compound & symmetry & case & method & remark & result \\
\hline
NbWMo2Se8 & Imm2 & neutral Se vacancy (site 2 of 4), 24-atom cell & rVV10 & doubtful: the cell's symmetry or starting geometry may have kept it from a lower structure & electronic density of states near the Fermi level (within about 0.4 eV) 0.421 states/eV per atom \\
YAg$_9$Bi$_2$ & P$\bar{1}$, triclinic & neutral Ag antisite on the Bi site, 36-atom cell & r²SCAN+SOC & - & electronic density of states near the Fermi level (within about 0.4 eV) 0.393 states/eV per atom \\
Ti$_2$Sn$_3$S$_6$Se$_4$ & P$\bar{1}$, triclinic & - & r²SCAN+rVV10 & - & electronic density of states near the Fermi level (within about 0.4 eV) 0.151 states/eV per atom \\
A15 V$_3$Ir & - & substitutional Pb on the vanadium site, 1 in 24 & r²SCAN+SOC & - & electronic density of states near the Fermi level (within about 0.4 eV) 0.736 states/eV per atom \\
Zr2Cr3Si & P63/mmc & neutral Si vacancy, 36-atom cell & HSE06 & - & electronic density of states near the Fermi level (within about 0.4 eV) 0.704 states/eV per atom \\
Y3Ru3Zn8 & C2/m & Mn substituting for Ru (8-fold site), 1 in 6 & r2SCAN & - & electronic density of states near the Fermi level (within about 0.4 eV) 0.574 states/eV per atom; spin polarization P close to the Fermi level 1.25 %; net magnetic moment of the simulation cell (spin only) 1.921 Bohr magnetons; maximum site-projected spin moment 3.510 Bohr magnetons \\
Cs2NbBr2I4 & I4/mmm & neutral Br interstitial, 36-atom cell & r²SCAN+SOC & - & electronic density of states near the Fermi level (within about 0.4 eV) 0.657 states/eV per atom \\
Ba$_3$FeTa$_2$O$_9$ & P$\bar{3}$m1, trigonal & neutral Fe antisite on the Ta site, 30-atom cell & PBEsol & - & electronic density of states near the Fermi level (within about 0.4 eV) 0.209 states/eV per atom; spin polarization P close to the Fermi level -59.91 %; net magnetic moment of the simulation cell (spin only) 12.37 Bohr magnetons; maximum site-projected spin moment 3.817 Bohr magnetons \\
FeCoPdNi & P4mm, tetragonal & - & PBEsol & - & electronic density of states near the Fermi level (within about 0.4 eV) 1.058 states/eV per atom; spin polarization P close to the Fermi level -67.44 %; maximum site-projected spin moment 2.780 Bohr magnetons \\
Fe$_4$Co$_3$Ni$_3$ & Pm, monoclinic & - & MS-PBEl & - & electronic density of states near the Fermi level (within about 0.4 eV) 0.846 states/eV per atom; spin polarization P close to the Fermi level -62.38 %; maximum site-projected spin moment 2.795 Bohr magnetons \\
Sr$_3$Pd$_6$Sn$_3$As$_2$P & Fmm2, orthorhombic & - & optB88-vdW & - & electronic density of states near the Fermi level (within about 0.4 eV) 0.454 states/eV per atom \\
Hf6CN & P-31c & Cl substituting for C, 25% Cl & PBEsol & - & electronic density of states near the Fermi level (within about 0.4 eV) 0.644 states/eV per atom \\
Y$_6$Zn$_5$Sn & C2/m, monoclinic & substitutional Ni on the Zn site (site 2 of 3), 1 in 10 & PBEsol & - & electronic density of states near the Fermi level (within about 0.4 eV) 0.760 states/eV per atom \\
ZrTiSe$_3$Te & Pm, monoclinic & substitutional As on the Te site (next to 2 Ti and 1 Zr), 1 in 4 & HSE06+D3(BJ) & - & electronic density of states near the Fermi level (within about 0.4 eV) 0.167 states/eV per atom \\
Nb4Pt5 & I4/mmm & - & LDA & - & electronic density of states near the Fermi level (within about 0.4 eV) 0.947 states/eV per atom \\
Ni$_9$CuSi$_2$ & P4/mmm, tetragonal & neutral missing Ni atom (site 2 of 4), 48-atom cell & r2SCAN & - & electronic density of states near the Fermi level (within about 0.4 eV) 0.800 states/eV per atom; spin polarization P close to the Fermi level -42.50 %; net magnetic moment of the simulation cell (spin only) 10.5 Bohr magnetons; maximum site-projected spin moment 0.604 Bohr magnetons \\